DFT results

Compound  Case  Method  Remark  Core-level Si 2p3/2 binding energy (from the vacuum level of the adsorbate-free surface, calibrated to one measured line) [eV]  Core-level Si 2p3/2 binding-energy shift (relative to the substrate's own line) [eV]  Initial-state part of the Si 2p3/2 shift (relative to the substrate's own line) [eV]  Final-state (screening) part of the Si 2p3/2 shift (relative to the substrate's own line) [eV]
unpassivated silicon (100) in the p(2×2) tilted-dimer structure  surface Si atom (bonded to H and 3 Si; 0.3 Å below the adsorbate-free surface's top heavy atom) beside reacted MeSH (split into CH3S (on Si) and H (on Si)), θ = 0.85 nm⁻²  r2SCAN ΔSCF on r2SCAN+rVV10 geometries  its lab check passed, but had no case like this; other products may be lower  104.34  0.10  -0.17  0.27